| Crystal | Space group | Functional | Result |
|---|---|---|---|
| Au8In2Al3 | Cmmm | r2SCAN meta-GGA | number of electrons in occupied 5d states per Au atom 9.6; mean energy of the filled gold 5d states measured from the Fermi level -5.14 eV; number of electrons in occupied 5s states per In atom 1.4; mean energy of the filled indium 5s states measured from the Fermi level -5.80 eV; number of electrons in occupied 5p states per In atom 2.3; mean energy of the filled indium 5p states measured from the Fermi level -3.42 eV |
| La4Sn3 | I-43d | HSE06 hybrid DFT | calculated band gap Eg 0.0 eV |